[hybrid DFT (HSE06)] H_i in a-In-Ga-Zn-O (In:Ga:Zn = 4:2:3), Fermi level at the conduction band edge, relative to ½H2 (remark: a learned potential made the glass; not checked against measurements; some of its traps are shallow in r2SCAN, and may ionise in a larger cell): standard deviation over sites of the formation energy (charge -1) = 0.43 eV
[HSE06 (relaxed in HSE06)] an O vacancy holding two H in amorphous In-Ga-Zn oxide (In:Ga:Zn = 3:1:1), Fermi level at the conduction band minimum, against ½O2 and ½H2 (remark: a learned potential made the glass; not checked against measurements): standard deviation over sites of the formation energy (charge +2) = 0.64 eV, standard deviation over sites of the formation energy (charge 0) = 0.60 eV
[DFT (r2SCAN)] O_i in a-In-Ga-Zn-O (In:Ga:Zn = 3:2:1), Fermi level at the conduction band edge, relative to ½O2 (remark: a learned potential made the glass; not checked against measurements, and a related check on crystals missed): standard deviation over sites of the formation energy (charge 0) = 0.20 eV, standard deviation over sites of the formation energy (charge -2) = 0.22 eV
[HISS] substitutional N at the O site in amorphous InGaZnO4, EF = EC, with ½N2 and ½O2 as reference states (remark: a learned potential made the glass; not checked against measurements, and a related check on crystals missed): standard deviation over sites of the formation energy (charge +1) = 0.45 eV, standard deviation over sites of the formation energy (charge -1) = 0.22 eV
[HISS] F_i in a-In2O3, Fermi level at the conduction band edge, relative to ½F2 (remark: a learned potential made the glass; not checked against measurements): standard deviation over sites of the formation energy (charge -1) = 0.38 eV
[HSE06 (relaxed in HSE06)] an O vacancy holding one H in amorphous In-Ga-Zn oxide (In:Ga:Zn = 2:1:1), Fermi level at the conduction band minimum, against ½O2 and ½H2 (remark: a learned potential made the glass; not checked against measurements): standard deviation over sites of the formation energy (charge +1) = 0.38 eV
[hybrid DFT (HSE06)] O vacancy holding two H in amorphous Ga-Zn oxide (Ga:Zn = 1:1), EF = EC, with ½O2 and ½H2 as reference states (remark: a learned potential made the glass; not checked against measurements): standard deviation over sites of the formation energy (charge +2) = 0.55 eV, standard deviation over sites of the formation energy (charge 0) = 0.38 eV
[HISS] an O vacancy holding two H in amorphous In-Ga oxide (In:Ga = 1:2), Fermi level at the conduction band minimum, against ½O2 and ½H2 (remark: a learned potential made the glass; not checked against measurements): standard deviation over sites of the formation energy (charge +2) = 0.39 eV, standard deviation over sites of the formation energy (charge 0) = 0.42 eV
[hybrid DFT (HSE06)] N_O defect in a-In-Ga-Zn-O with a cation ratio of In:Ga:Zn = 3:1:2, EF = EC, with ½N2 and ½O2 as reference states (remark: a learned potential made the glass; not checked against measurements, and a related check on crystals missed; a single hole may be bound too weakly): standard deviation over sites of the formation energy (charge 0) = 0.13 eV
[HSE06 (relaxed in HSE06)] an O vacancy holding one H in amorphous In-Zn oxide (In:Zn = 1:3), Fermi level at the conduction band minimum, against ½O2 and ½H2 (remark: a learned potential made the glass; not checked against measurements): standard deviation over sites of the formation energy (charge +1) = 0.35 eV
[hybrid DFT (HSE06)] amorphous indium gallium oxide (In:Ga = 1:1 in atomic ratio) with interstitial chlorine, Fermi level at the conduction band edge, relative to ½Cl2 (remark: a learned potential made the glass; not checked against measurements): standard deviation over sites of the formation energy (charge -1) = 0.43 eV
[hybrid DFT (HSE06)] Cl on O's site in amorphous In-Ga-Zn oxide (In:Ga:Zn = 2:2:1), Fermi level at the conduction band minimum, against ½Cl2 and ½O2 (remark: a learned potential made the glass; not checked against measurements): standard deviation over sites of the formation energy (charge +1) = 0.75 eV
[DD-PBE0] F_O in amorphous In-Ga oxide (In:Ga = 1:5), EF = EC, with ½F2 and ½O2 as reference states (remark: a learned potential made the glass; not checked against measurements; some of its traps are shallow in r2SCAN, and may ionise in a larger cell): standard deviation over sites of the formation energy (charge -1) = 0.41 eV
[HISS] interstitial H in amorphous In-Ga-Zn oxide (In:Ga:Zn = 2:3:1), Fermi level at the conduction band minimum, against ½H2 (remark: a learned potential made the glass; not checked against measurements): standard deviation over sites of the formation energy (charge +1) = 0.24 eV, standard deviation over sites of the formation energy (charge -1, counting only the hydride at -1) = 0.43 eV
[HSE06 (relaxed in HSE06)] missing oxygen atom in amorphous In-Zn oxide with an In-to-Zn atomic ratio of 5:1, Fermi level at the conduction band edge, relative to ½O2 (remark: a learned potential made the glass; not checked against measurements): standard deviation over sites of the formation energy (charge +2) = 0.67 eV
[DD-PBE0] amorphous indium zinc oxide (In:Zn = 1:5 in atomic ratio) with interstitial chlorine, Fermi level at the conduction band edge, relative to ½Cl2 (remark: a learned potential made the glass; not checked against measurements): standard deviation over sites of the formation energy (charge -1) = 0.34 eV